PBEsol on r²SCAN geometries run on interstitial Na in amorphous TiB2, largest interstitial voids as initial sites, relaxed, arithmetic mean over sites (remark: the same calculation in r2SCAN missed its lab check; a learned potential made the glass; the glass settled further at some sites; single hops understate the barrier to diffusion) finished: lowest single-hop migration barrier = 4.04 eV
RPBE on r²SCAN geometries run on interstitial Pd in amorphous Cu50Ta50, largest interstitial voids as initial sites, relaxed, arithmetic mean over sites (remark: the same calculation in r2SCAN missed its lab check; a learned potential made the glass; single hops understate the barrier to diffusion) finished: lowest single-hop migration barrier = 1.22 eV
RPBE on r²SCAN geometries run on an extra Pd atom in amorphous Ru50Zr50, relaxed from the largest voids, mean over sites (remark: the same calculation in r2SCAN missed its lab check; a learned potential made the glass; single hops understate the barrier to diffusion) finished: lowest single-hop migration barrier = 1.04 eV
r²SCAN run on interstitial Nb in amorphous TiB2, largest interstitial voids as initial sites, relaxed, arithmetic mean over sites (remark: this method missed its lab check; a learned potential made the glass; the glass settled further at some sites; single hops understate the barrier to diffusion) finished: lowest single-hop migration barrier = 2.75 eV
RPBE on r²SCAN geometries run on interstitial Nb in amorphous Ru50Ti50, largest interstitial voids as initial sites, relaxed, arithmetic mean over sites (remark: the same calculation in r2SCAN missed its lab check; a learned potential made the glass; single hops understate the barrier to diffusion) finished: lowest single-hop migration barrier = 1.22 eV
r²SCAN run on interstitial K in amorphous Pd80Si20, largest interstitial voids as initial sites, relaxed, arithmetic mean over sites (remark: this method missed its lab check; a learned potential made the glass; single hops understate the barrier to diffusion) finished: lowest single-hop migration barrier = 1.29 eV
PBEsol on r²SCAN geometries run on an extra Ag atom in amorphous Ta39Al14N47, relaxed from the largest voids, mean over sites (remark: the same calculation in r2SCAN missed its lab check; a learned potential made the glass; other atoms move most in some hops; single hops understate the barrier to diffusion) finished: lowest single-hop migration barrier = 1.28 eV, saddle-point energy of the lowest-barrier hop relative to bulk Ag = 3.42 eV
PBEsol on r²SCAN geometries run on interstitial K in amorphous Cu50Ta50, largest interstitial voids as initial sites, relaxed, arithmetic mean over sites (remark: the same calculation in r2SCAN missed its lab check; a learned potential made the glass; single hops understate the barrier to diffusion) finished: lowest single-hop migration barrier = 1.42 eV